AlGa3P4 (P-43m), cerium dopant on a gallium site (Ce_Ga), ordered phase of the alloy, optimal growth conditions for incorporation, chemical potentials of -3.47 eV (Ce) and -0.95 eV (Ga) relative to their elemental references | r²SCAN with HSE06 band edges (remark: the defect may not keep this charge in a larger cell; not checked against measurements) | E_f(q = +2, EF = E_VBM): 3.19 eV | E_f(q = -2, EF = E_VBM): 8.55 eV
monoclinic HfO2(001)/amorphous SiO2 stack, O atom (bonded to 2 Si at 1.58 to 1.70 Å with an angle of 133°; 3.1 Å from the defect's centre; 2.8 Å into the amorphous SiO2 from the interface) at an O vacancy with added 2 F (charge -2; 0.2 Å into the amorphous SiO2 from the interface) in a stack | HSE06 ΔSCF (remark: atoms' shifts narrowly missed their lab check; one small model of the interface; atoms move off their sites) | O 1s binding energy shift with respect to the same atom without the defect: -2.81 eV
gas-phase ligand-transfer reaction between CrO2Cl2 and SiH3N(CH3)2 that yields CrO2(N(CH3)2)Cl and SiH3Cl | ωB97X-D3(BJ) | r(Cr–Cl) of the reacting bond in the first reactant: 2.11 angstrom | first-reactant Mayer bond order for the Cr–Cl bond that undergoes reaction: 1.05 | Hirshfeld charge q_Cr in reactant 1: 0.70 e | length of the reacting Si–N bond in the second reactant: 1.72 angstrom | MBO of the reacting Si–N bond in reactant 2: 1.11 | Si Hirshfeld charge (reactant 2): 0.34 e
reaction MoH2Cp2* → MoHCp2* + H* on Si-terminated tetragonal MoSi2(112) precovered with 3.0 (Cp) per nm², cell cross-section 1.65 nm^2 | harmonic transition-state theory on RPBE//rev-vdW-DF2 (remark: the search may have missed a lower arrangement of the layer; may be too fast, as any rise to the separated fragments isn't counted; the reactant is unbound in this method, so this means little) | log10 of the forward rate coefficient in s⁻¹ at 200 °C: 3.4 | log10 of the forward rate coefficient in s⁻¹ at 300 °C: 5.1 | log10 of the forward rate coefficient in s⁻¹ at 400 °C: 6.3
monoclinic ZrO2, rhodium dopant on a zirconium site (Rh_Zr), charge -2, spin 1/2, about C1 symmetry, nucleus: Zr with 7 O at 1.98 to 2.27 Å, 3.26 Å from the atom with the most spin | r²SCAN on HSE06 geometries (remark: hardly checked against measurements for such a metal; this charge is never the stable one; the isotropic part lacks core polarization; in a test radical the isotropic part was over 25% off the all-electron value) | anisotropic component (A∥ − A_iso)/2 of the ⁹¹Zr hyperfine tensor: 0.35 MHz
β-Ga2O3 (C2/m), gold dopant on a gallium site (Au_Ga), gallium site having 6 oxygen neighbours, mean distance 2.00 Å, excess of spin-up over spin-down worth 1 μB at charge -1 and 0 μB at charge -2 | HISS (remark: it has rearranged away from the named sites; this method missed its lab check) | (1−/2−) defect level above the top of the valence band: 4.40 eV | (1−/2−) defect level below the bottom of the conduction band: 0.99 eV
gas-phase reaction between RhH(CO)4 and NH2 yielding Rh(CO)4 and NH3 by abstraction | PBE0-D3(BJ)//ωB97X-D3(BJ) (remark: the same calculation in ωB97M-V missed its lab check on transition metals' reaction enthalpies) | ΔH_rxn at 298 K: -164.0 kJ/mol
a single Na adatom on bare α-quartz SiO2(0001), closed by siloxane bridges | HSE06+D3(BJ)//r²SCAN+rVV10 (remark: the same calculation in r2SCAN+rVV10 missed its lab check on metal adatoms) | adsorption energy relative to the free atom (negative = bound): -0.147 eV
Ta_Mo defect 5.2 Å below the Mo(111) surface | rev-vdW-DF2 | height of the tantalum atom over the uppermost atoms of the pristine surface: -5.17 angstrom | Ta off-centering distance: 0.03 angstrom | distance between Ta and the closest Mo atom: 2.67 angstrom | Ta Bader charge: 0.51 e | maximum host-atom displacement Δr_max: 0.04 angstrom
thermal ALD of cobalt films on Co(0001) from CoCl2, with HCOOH as the second reactant, doses: 10 Pa for 2 s then 100 Pa for 10 s, with 5 s purges | a mean-field microkinetic model on RPBE//rev-vdW-DF2 (worse than guessing on published processes) (remark: this model missed its lab check; growth may be false or begin too cold, as the functionals may put it too far downhill; no growth of Co) | net per-cycle Co growth at 100 °C: 0.00 atoms/nm² | net per-cycle Co growth at 200 °C: 0.00 atoms/nm² | net per-cycle Co growth at 300 °C: 0.00 atoms/nm²
tetragonal rutile SnO2, tin vacancy (V_Sn), N↑ − N↓ equivalent to 1 μB at q = -1 and 2 μB at q = -2, higher-lying local minimum at q = -1 | HSE06 (remark: may be a broken-symmetry spin state; one charge is never the lowest (negative U)) | ΔQ (-1/-2): 2.79 amu^½ Å | max. atomic displacement, -1/-2: 0.15 angstrom
amorphous multicomponent oxide with In, Ga and Zn cations in a mole ratio of 4:1:1, O atom (bonded to 4 In; to 3 In without the defect; 3.73 Å from the defect) at interstitial H (charge -1; as a hydroxyl; nearest metals In at 2.6 Å, In at 2.6 Å, In at 2.7 Å, Ga at 3.1 Å and In at 3.1 Å) | r2SCAN (remark: not checked against measurements; a learned potential made the glass; metals trap two of the electrons, and in HSE06 such forms are almost never as stable as charge +1; includes a lasting rearrangement of the glass; without the cell's charged background, about 0.2 eV higher per unit of positive charge; with the core hole its sign may differ) | initial-state O 1s core-level binding energy shift relative to the O average in the defect-free film: -0.26 eV | initial-state oxygen 1s core-electron binding energy minus that of the same atom without the defect: 0.17 eV
In-site-doped InGaZnO4 (R3m, Nb/(Nb + In) = 6.25 at.%, N_Nb = 7.7×10²⁰ cm⁻³), Ga and Zn on distinct layers, neutral supercell dopants, host r2SCAN lattice constants, 3m site symmetry, SOC neglected | r2SCAN (remark: not checked against measurements; another form is close in energy, and other methods may prefer it; its carriers are neither clearly free nor bound) | Nb contribution to the conduction band minimum: 1.6 % | spin splitting at the bottom of the conduction band (E_minority − E_majority): 0.020 eV
ZnSnO3 (amorphous), reaction Sn-O + NH3 → Sn-NH2 + H-O of one molecule with one Sn-O bond, single typical site, bond length 2.06 Å, first shell of target Sn: 6 O, of leaving O: 2 Zn and 2 Sn, angles to the bond at O: 91°, 98°, 104° | r²SCAN+rVV10 (remark: a learned potential made the glass; other bonds change too; rough, as the saddle's unstable mode wasn't resolved; the attacked bond doesn't fully break; includes a lasting rearrangement of the glass) | ΔE_ZPE at the TS (vs. free gas + empty glass): 0.07 eV
gas-phase abstraction Ti(CH3)2Cp2 + CH3 → Ti(CH2)(CH3)Cp2 + CH4 | ωB97M-V//ωB97X-D3(BJ) (remark: this method missed its lab check on transition metals' reaction enthalpies) | ΔH_rxn at 298 K: -34.1 kJ/mol | ΔG_rxn (100 °C, 1 bar): -33.7 kJ/mol | ΔG_rxn (200 °C, 1 bar): -33.4 kJ/mol | ΔG_rxn (300 °C, 1 bar): -33.1 kJ/mol | ΔG_rxn (400 °C, 1 bar): -32.6 kJ/mol
amorphous In-Zn oxide (In:Zn = 5:1), O atom (of a hydroxyl; neighbours Zn at 2.17 Å (which has 5 O), In at 2.19 Å (5 O), In at 2.34 Å (6 O); H at 0.969 Å; 0.97 Å from the defect) at interstitial H (charge +1; as a hydroxyl; nearest metals Zn at 2.5 Å, In at 2.6 Å, In at 2.6 Å, In at 3.0 Å and Zn at 3.2 Å), 1 eV broadening, energy scale calibrated to ZnO's measured peak | LAK with a full core hole on r²SCAN geometries (remark: such values missed their lab check; a learned potential made the glass) | photon energy at which the O K-edge absorption cross section first reaches 0.25 Mb: 532.90 eV | centroid energy of the O K-edge absorption spectrum between 528 and 548 eV: 538.67 eV | location of the 1st of 3 maxima in the O K-edge absorption cross-section: 534.9 eV | energy of the 2nd of 3 maxima in the oxygen K-edge X-ray absorption spectrum: 536.9 eV | energy of the 3rd of 3 absorption maxima at the oxygen K edge: 540.5 eV